{"compound": "WC-type MoC", "system": "point defect Pd(Mo), 1 in every 18 substituted", "method": "rev-vdW-DF2", "density of electronic states g(E) within roughly 0.4 eV on either side of the Fermi level [states/eV per atom]": 0.293}
{"compound": "HgZnSeTe", "space_group": "Pmn21, no. 31", "system": "(100) surface plane, slab thickness = 6.4 Å", "method": "DFT (r2SCAN)", "average nearest-neighbor distance ⟨d_NN⟩ [Å]": 2.531, "film thickness measured between the outermost atomic centers [Å]": 5.027, "minimum atomic pair distance r_min [Å]": 2.393}
{"compound": "minium (Pb3O4)", "system": "point defect Tl(Pb) (3-fold site), 1 in every 12 substituted", "method": "DFT (PBEsol)", "calculated energy of the lowest unoccupied state relative to the highest occupied state [eV]": 0.000}
{"compound": "SiSn", "space_group": "Fmmm", "system": "(001) surface, 21.9 Å film, hydrogen-capped", "method": "hybrid DFT (HSE06)", "remark": "doubtful: it includes the strain energy of another functional's geometry", "surface energy referenced to the bulk and molecular H2 [J/m^2]": 0.772}
{"compound": "Sr3Ti2SnO9", "space_group": "P-3m1, no. 164", "system": "point defect V(Sr)^0 (site 2 of 2), supercell of 30 atoms", "method": "DFT (LDA)", "remark": "doubtful: the moment doesn't fit the electron count, so bands are partly filled on this k-mesh", "total magnetization of the cell [μB]": 0.782, "largest single-site spin moment (m_max) [μB]": 0.086}
{"compound": "W2MoReS8", "space_group": "Imm2, no. 44", "system": "point defect Ta(W), 1 in every 4 substituted", "method": "SG4", "remark": "doubtful: the average over energy may be far from the value at the Fermi level itself, and can even change the other way", "density of electronic states g(E) within roughly 0.4 eV on either side of the Fermi level [states/eV per atom]": 0.317}
{"compound": "SrNi4In2", "space_group": "I4/mcm, no. 140", "system": "(101) surface plane, slab thickness = 11.0 Å", "method": "DFT (r2SCAN)", "density of electronic states g(E) within roughly 0.2 eV on either side of the Fermi level [states/eV per atom]": 0.807}
{"compound": "ScFeAl2", "space_group": "P4/mmm, no. 123", "system": "point defect V(Fe)^0, 32-atom supercell, elemental reference states", "method": "MACE-MPA-0 (machine-learned potential)", "ΔE_f [eV]": 0.73}
{"compound": "D022 VAl3", "system": "point defect Zr(Al) (site 1 of 2), 1 in every 27 substituted", "method": "MS-PBEl", "remark": "doubtful: the average over energy may be far from the value at the Fermi level itself, and can even change the other way", "density of electronic states g(E) within roughly 0.4 eV on either side of the Fermi level [states/eV per atom]": 0.293}
{"compound": "InGa2AlSb4", "space_group": "C2, no. 5", "method": "hybrid DFT (HSE06)", "calculated largest spacing between adjacent energy levels near the Fermi level [eV]": 0.767, "calculated energy of the lowest unoccupied state relative to the highest occupied state [eV]": 0.767}
{"compound": "BaMgAu2Ga", "space_group": "I-4m2, no. 119", "system": "(100) surface plane, slab thickness = 6.6 Å", "method": "DFT (PBEsol)", "work function φ [eV]": 3.28}
{"compound": "Pt2PdAl", "space_group": "P4/mbm", "system": "Hg substituting for Al, 1 in 8", "method": "MS-PBEl", "remark": "doubtful: it includes the strain energy of another functional's geometry", "substitution energy E_sub [eV]": 3.21}
{"compound": "α-LiAlO2", "method": "DD-RSH-CAM", "calculated VBM–CBM gap [eV]": 10.45}
{"compound": "Si11Ge", "space_group": "C2, no. 5", "method": "DFT (PBEsol)", "G_Hill [GPa]": 59.03, "Hill-averaged Young's modulus [GPa]": 140.4, "max. Γ phonon freq. (computed cell) [cm-1]": 503.6, "Hill-averaged Poisson ratio": 0.189, "Vickers hardness (empirical model) [GPa]": 8.913, "polycrystalline longitudinal sound velocity [km s⁻¹]": 7.264}
{"compound": "alpha-YSF", "space_group": "P4/nmm, no. 129", "system": "point defect As(S), 1 in every 8 substituted", "method": "r²SCAN+rVV10", "substitution energy E_sub [eV]": 3.57}
{"compound": "Sr2Zn3", "space_group": "Cmce", "system": "(110) surface, 9.9 Å film", "method": "DFT (r2SCAN)", "surface energy σ [J/m^2]": 0.60}